DFT results

1. antipolar orthorhombic (Pbca) HfO2 with Si on 12.5% of the cation sites, with the dopants filling adjacent cation planes in turn, normal to the polar phase's c axis, Hf28Si4O64 supercell, zero stress: HSE06 on r²SCAN+rVV10 geometries (remark: not checked against measurements) calculated electronic band gap (counting any defect levels) 5.6 eV